Simulation summary

Calculations on RuRhPt2Co2Al6 in I4mm, #107 with LAK yield a magnetization M of 0.10 μ_B/atom. With rMS-RPBEl, we obtain for NdRh2B2C in I4/mmm, #139 a magnetization M of 0.48 μ_B/atom. With DFT-PBEsol, we obtain for manganese aluminum (110) in Pm-3m, #221 (slab thickness = 6.2 Å) a magnetization M of 1.32 μ_B/atom. Calculations on SrRuNiO6 in P312 with LDA+SOC yield a magnetization M of 0.18 μ_B/atom. With DFT (r2SCAN), we obtain for Co12Ni3Pd in P-6m2 a magnetization M of 1.52 μ_B/atom. Calculations on Mn2Hg5 (100) in P4/mbm, #127 (slab thickness = 4.9 Å) with DFT-PBEsol yield a magnetization M of 1.19 μ_B/atom. With rev-vdW-DF2, we obtain for MnAsS4 in C2/m a magnetization M of 0.34 μ_B/atom. Calculations on FeNi5 in P4/mmm, #123 with hybrid DFT (HSE06) yield a magnetization M of 1.14 μ_B/atom. Calculations on a (110) film of VO2 (about 13 Å thick, with Se for the outermost O) with DFT-PBEsol yield a magnetization M of 0.33 μ_B/atom. Calculations on NiAgCu4 (11-20) in P-3m1, #164 (slab thickness = 7.8 Å) with DFT (r2SCAN) yield a magnetization M of 0.07 μ_B/atom. With hybrid DFT (HSE06), we obtain for Zr6FeCo5 (010) in Cmmm, #65 (slab thickness = 13.3 Å) a magnetization M of 0.38 μ_B/atom. Calculations on Co3Ga2SnGe in C2/c, #15 with SOGGA yield a magnetization M of 0.13 μ_B/atom. Calculations on BaSrRu2Ir2O12 in C2, #5 with DFT-PBEsol yield a magnetization M of 0.11 μ_B/atom. Calculations on a (100) thin film of CoZnSn (film thickness ~10 Å, plane indexed on the ordered lattice, Fe replacing the outermost Co atoms) with hybrid DFT (HSE06) (remark: doubtful: the cells may be in different spin or electronic states, so their differences needn't come from the stated change) yield a magnetization M of 0.65 μ_B/atom. Calculations on CoPtNi2Al4 (110) in P4mm, #99 (slab thickness = 4.1 Å) with DFT (r2SCAN) yield a magnetization M of 0.25 μ_B/atom. With PBEsol+SOC, we obtain for Mn3Sn2 in R-3m (remark: not the ground state) a magnetization M of 0.80 μ_B/atom.